First-principles data

Task: estimate the hybrid DFT (HSE06) result for a Ge dopant on a C site (Ge(C)) in α-yttrium dicarbide (site fraction 1/16).
Answer: substitution energy 2.10 eV

Q: What does DFT (LDA) give for a (10-10) film of Mg6MnGa2 (about 14 Å thick (on the ordered crystal's own axes), with In for the outermost Ga)?
A: The work function is 4.14 eV.

Task: estimate the AM05 result for an Au dopant on a Ge site (Au(Ge)) in argutite (germanium dioxide) (site fraction 1/8) (remark: doubtful: it includes the strain energy of another functional's geometry).
Answer: substitution energy 6.34 eV

Q: What does PET-OMat-S (machine-learned potential) give for Fe3CuSb4Te4 in Pm (remark: not the ground state)?
A: The energy of formation is 0.20 eV per atom.

Q: What does DFT (LDA) give for ditantalum silicide(100) surface in Pnma (6.7 Å slab)?
A: The density of states within about 0.2 eV of the Fermi level is 0.827 states/eV per atom.

Task: estimate the DFT-PBEsol result for Nb2Ru2CN in Imma.
Answer: energy of formation -0.52 eV per atom

Task: estimate the MS0 result for Ta substituting for V in V3Te in Pm-3n (1 in 24).
Answer: density of states within about 0.4 eV of the Fermi level 0.611 states/eV per atom

Task: estimate the HSE03 result for SrAuAs(110) surface in I41md (4.6 Å slab).
Answer: computed smallest direct gap 0.452 eV

Task: estimate the DFT (r2SCAN) result for the (100) surface of La3Ni2Ge2 in Immm (10.6 Å film).
Answer: density of states within about 0.2 eV of the Fermi level 0.676 states/eV per atom

Q: What does DFT-PBEsol give for Sc3Pt2Cu3 in P-62m?
A: The density of states within about 0.4 eV of the Fermi level is 0.693 states/eV per atom.

Task: estimate the r2SCAN+SOC result for Sr3Mg2Au3Sn(010) surface in Amm2 (13.5 Å slab) (remark: doubtful: it includes the strain energy of another functional's geometry).
Answer: surface energy 0.84 J/m²

Task: estimate the rVV10 result for a 2D sheet of ZrPtSSe3 in Pm (2 layers thick).
Answer: cleavage energy 0.48 J/m²

Q: What does rMS-RPBEl give for Ti4MnBi2 in I4/mcm?
A: The net moment is 0.07 μB per atom.

Task: estimate the PET-OMat-S (machine-learned potential) result for Ta substituting for W in C14 Be2W in P63/mmc (1 in 12).
Answer: substitution energy 0.26 eV

Q: What does mBJ give for a neutral Cu interstitial defect (Cu(i)) in rock-salt potassium hydride (supercell size: 32 atoms)?
A: The computed widest gap near the Fermi level is 2.881 eV and the computed gap between filled and empty levels is 0.000 eV.

Task: estimate the PBEsol+DMFT result for VCo3 in P63/mmc.
Answer: largest lasting moment of a d shell in the paramagnet 0.214 μB, largest instantaneous moment of a d shell 1.850 μB and mass enhancement of the quasiparticles 1.491

Q: What does DFT (r2SCAN) give for Mg3Cd3La8Ge2 in I4/mmm?
A: The density is 5.826 g/cm³, the mean distance to the nearest neighbour is 3.284 Å, the lattice constant a is 5.613 Å, the lattice constant c is 30.15 Å, the mean distance from Mg to its 8 nearest neighbours is 3.446 Å and the mean distance from Cd to its 8 nearest neighbours is 3.447 Å.

Task: estimate the MACE-MPA-0+D3(BJ) (machine-learned potential) result for KInO2 in P63/mmc.
Answer: bulk modulus 86 GPa

Task: estimate the HSE06+D3 result for a 2D sheet of 4H-silver iodide in P63mc (thickness 1 layer).
Answer: computed smallest direct gap 3.157 eV and hole mass (harmonic mean over directions) 0.539 m_e
Measurements on bulk AgI (wurtzite, P63mc) find a band gap of 2.8 eV (300 K).

Q: What does DFT-PBEsol give for Co5PdCu2O2 in I4/mmm?
A: The volume is 10.9 Å³ per atom.

Task: estimate the DFT-PBEsol result for the neutral Al vacancy (V(Al)) in Y3IrNi2Al3 in P31m (27-site supercell, all Δμ = 0 relative to the elemental phases).
Answer: defect formation energy 2.25 eV

Task: estimate the DFT (r2SCAN) result for neutral Zr on the Ru site (Zr(Ru)) in ZrNbRu2 in Fm-3m (32-site supercell, all Δμ = 0 relative to the elemental phases).
Answer: defect formation energy 0.58 eV

Q: What does MACE-MPA-0 (machine-learned potential) give for SrMgIrO6(11-20) surface in P312 (10.4 Å slab)?
A: The surface energy is 0.46 J/m².

Q: What does SCAN give for Pb5SSe2Te2 in Fmm2?
A: The computed widest gap near the Fermi level is 0.723 eV and the computed gap between filled and empty levels is 0.723 eV.